We ran r²SCAN+rVV10 on C₇H₃N₂NaO₆ (space group P3₁21, No. 152) and found that its elastic constant (C11) is 51.5 GPa, its elastic constant (C12) is 19.0 GPa, its elastic constant (C13) is 13.7 GPa, its elastic constant (C33) is 31.9 GPa, its elastic constant (C44) is 12.9 GPa and its elastic constant (C14) is -5.1 GPa.
When Y2Pd2Sn (space group Cmmm) is calculated with r2SCAN, the elastic constant (C11) is 114 GPa, the elastic constant (C12) is 86.2 GPa, the elastic constant (C13) is 77.9 GPa, the elastic constant (C22) is 178 GPa, the elastic constant (C23) is 46.7 GPa and the elastic constant (C33) is 112 GPa.
We ran r²SCAN+rVV10 on C3H8CaNO7P (space group P21) and found that its elastic constant (C44) is 18.0 GPa, its elastic constant (C55) is 33.3 GPa, its elastic constant (C66) is 15.6 GPa, its elastic constant (C15) is -3.3 GPa, its elastic constant (C25) is -1.1 GPa and its elastic constant (C35) is 1.0 GPa.
We ran r2SCAN on Ir₂Y₅ (space group C2/c, No. 15) and found that its elastic constant (C11) is 93.4 GPa, its elastic constant (C12) is 52.7 GPa, its elastic constant (C13) is 55.4 GPa, its elastic constant (C22) is 102 GPa, its elastic constant (C23) is 60.8 GPa and its elastic constant (C33) is 109 GPa.
When C7H5BrN2 (space group P21/c) is calculated with r²SCAN+rVV10, the elastic constant (C46) is -1.6 GPa.
When Ni₈P₂Si (space group Immm, No. 71) is calculated with r2SCAN, the elastic constant (C44) is 97.1 GPa, the elastic constant (C55) is 82.5 GPa and the elastic constant (C66) is 101 GPa.
When La4Sb3 (space group I-43d) is calculated with r²SCAN+rVV10, the elastic constant (C11) is 114 GPa, the elastic constant (C12) is 32.9 GPa and the elastic constant (C44) is 24.4 GPa.
When Ag₅Ga₃Sr₂ (space group P-4m2, No. 115) is calculated with r2SCAN, the elastic constant (C11) is 85.1 GPa, the elastic constant (C12) is 36.9 GPa, the elastic constant (C13) is 53.6 GPa, the elastic constant (C33) is 95.6 GPa, the elastic constant (C44) is 22.7 GPa and the elastic constant (C66) is 22.4 GPa.
When SrV(PO4)2 (space group C2/m) is calculated with r²SCAN+U, the elastic constant (C46) is -15.0 GPa.
We ran r²SCAN+U on orthorhombic bismuth chromite and found that its elastic constant (C11) is 272 GPa, its elastic constant (C12) is 121 GPa, its elastic constant (C13) is 156 GPa, its elastic constant (C22) is 331 GPa, its elastic constant (C23) is 133 GPa and its elastic constant (C33) is 300 GPa.
When AlGaRh₂ (space group Fm-3m, No. 225) is calculated with r2SCAN, the elastic constant (C11) is 329 GPa, the elastic constant (C12) is 160 GPa and the elastic constant (C44) is 108 GPa.
When FeAlO3 (space group R-3) is calculated with r²SCAN+U, the elastic constant (C11) is 417 GPa, the elastic constant (C12) is 172 GPa, the elastic constant (C13) is 136 GPa, the elastic constant (C33) is 383 GPa, the elastic constant (C44) is 110 GPa and the elastic constant (C14) is 17.6 GPa.